DFT results

Q: What does DFT (r2SCAN) give for wurtzite AlN doped with 8.33% La on the cation sites ((0001) film at 0% biaxial strain, one quasi-random Al44La4N48 cell) (remark: not checked against measurements)?
A: The lattice parameter a is 3.184 angstrom and the c is 5.082 angstrom.

Task: estimate the DFT (LDA) result for polar orthorhombic (space group No. 29) HfO₂ with Si on 6.25% of cation sites, the dopants arranged to fill adjacent cation planes normal to c in turn (stress-free, Hf30Si2O64 cell) (remark: not checked against measurements).
Answer: lattice parameter a 5.202 angstrom, b-axis lattice constant 4.963 angstrom and c 4.985 angstrom

Q: What does DFT (LDA) give for Lu,Nb-codoped polar orthorhombic HfO₂ (Pca2₁) with 6.25% Lu and 6.25% Nb on the cation sites (stress-free, one quasi-random Hf28Lu2Nb2O64 cell) (remark: not checked against measurements)?
A: The lattice parameter a is 5.184 angstrom, the b-axis lattice constant is 4.981 angstrom and the c is 5.002 angstrom.

Task: estimate the r²SCAN+rVV10 result for Pca2₁ Hf₀.₅Zr₀.₅O₂ with 3.12% Mg on cation sites, compensated by vacancies on 1.56% of O sites ((111) film at -2% biaxial strain, one quasi-random Zr16Hf15MgO63 cell) (remark: not checked against measurements).
Answer: lattice parameter a 5.196 angstrom, b-axis lattice constant 5.013 angstrom and c 5.042 angstrom

Task: estimate the r²SCAN+rVV10 result for layered hexagonal GaN alloyed with Dy (33.3% of the cation sublattice), flat layers imposed (stress-free, one quasi-random Ga32Dy16N48 cell) (remark: not checked against measurements).
Answer: lattice parameter a 3.536 angstrom and c 4.826 angstrom

Q: What does DFT (r2SCAN) give for a random wurtzite Al0.917B0.083N alloy?
A: The lattice parameter a is 3.063 angstrom, the lattice constant c is 4.917 Å, the Al-N bond length (average) is 1.886 angstrom and the B-N bond length (average) is 1.667 angstrom.

Task: estimate the r²SCAN+rVV10 result for Pca2₁ HfO₂ with 9.38% Mg on cation sites, compensated by vacancies on 4.69% of O sites (stress-free, one quasi-random Hf29Mg3O61 cell) (remark: not checked against measurements).
Answer: lattice parameter a 5.187 angstrom, b-axis lattice constant 5.020 angstrom and c 5.050 angstrom

Task: estimate the r²SCAN+rVV10 result for Pca2₁ HfO₂ with 6.25% Al on cation sites, compensated by vacancies on 1.56% of O sites ((111) film at -2% biaxial strain, one quasi-random Hf30Al2O63 cell) (remark: not checked against measurements; the polar phase is strongly distorted).
Answer: lattice parameter a 5.202 angstrom, b-axis lattice constant 4.999 angstrom and c 5.020 angstrom